Task: estimate the r2SCAN meta-GGA result for ThCr2Si2-type SrCo2Si2 [I4/mmm].
Answer: axial strain εa (%) at a volume strain of 1% 0.10 and per cent change in c-axis length for a unit-cell volume change of 1 per cent 0.81

Task: estimate the r2SCAN+rVV10 result for BaAuAs [P63/mmc].
Answer: axial strain εa (%) at a volume strain of 1% 0.24 and per cent change in c-axis length for a unit-cell volume change of 1 per cent 0.52

Q: What does r2SCAN meta-GGA give for Ca2Pt2Ge [C2/c]?
A: The axial strain εa (%) at a volume strain of 1% is 0.19, the per cent change in b-axis length for a unit-cell volume change of 1 per cent is 0.43 and the per cent change in c-axis length for a unit-cell volume change of 1 per cent is 0.34.

Task: estimate the r2SCAN meta-GGA result for Co6Al5Si [Cmmm].
Answer: axial strain εa (%) at a volume strain of 1% 0.35, per cent change in b-axis length for a unit-cell volume change of 1 per cent 0.35 and per cent change in c-axis length for a unit-cell volume change of 1 per cent 0.30

Q: What does r2SCAN meta-GGA give for YPt2Ge2 [P4/nmm] (remark: In frozen waves, with the same functional and other k-points, the mode nearest to the one at 153 cm⁻¹ lies at 163, so that frequency is doubtful)?
A: The axial strain εa (%) at a volume strain of 1% is 0.42 and the per cent change in c-axis length for a unit-cell volume change of 1 per cent is 0.15.

Task: estimate the r2SCAN meta-GGA result for shandite-type Co3Sn2S2.
Answer: axial strain εa (%) at a volume strain of 1% 0.35 and per cent change in c-axis length for a unit-cell volume change of 1 per cent 0.29

Q: What does r2SCAN meta-GGA give for Rh2Si [Pnma]?
A: The axial strain εa (%) at a volume strain of 1% is 0.71, the per cent change in b-axis length for a unit-cell volume change of 1 per cent is 0.22 and the per cent change in c-axis length for a unit-cell volume change of 1 per cent is 0.07.

Task: estimate the r2SCAN meta-GGA result for SrAl2O(BO3)2 [R-3c].
Answer: axial strain εa (%) at a volume strain of 1% 0.28 and per cent change in c-axis length for a unit-cell volume change of 1 per cent 0.45

Task: estimate the r2SCAN+U result for Sr3InCrO6 [R-3c].
Answer: axial strain εa (%) at a volume strain of 1% 0.37 and per cent change in c-axis length for a unit-cell volume change of 1 per cent 0.26

Task: estimate the r2SCAN meta-GGA result for tetragonal BaNi2As2 [I4/mmm].
Answer: axial strain εa (%) at a volume strain of 1% 0.28 and per cent change in c-axis length for a unit-cell volume change of 1 per cent 0.45

Q: What does r2SCAN meta-GGA give for C11b Zr2Pd?
A: The axial strain εa (%) at a volume strain of 1% is 0.27 and the per cent change in c-axis length for a unit-cell volume change of 1 per cent is 0.47.

Q: What does r2SCAN meta-GGA give for CuFeS2 [I-42d]?
A: The axial strain εa (%) at a volume strain of 1% is 0.32 and the per cent change in c-axis length for a unit-cell volume change of 1 per cent is 0.36.